Computed values

tantalum ruthenium silicide (TaRu5Si4) (space group P4/mmm) was studied in PET-OMAD-S (machine-learned potential), where its bulk modulus equals 248 GPa.
GeSeTe (space group Pmm2) was studied in DFT-LDA, where its bulk modulus equals 37 GPa.
Within DFT-LDA, V4Co3Os intermetallic (space group Im-3m) is found to have a bulk modulus of 262 GPa.
Within MACE-MPA-0 (machine-learned potential), CsKLi2TiSe4 (space group P2) is found to have a bulk modulus of 16 GPa.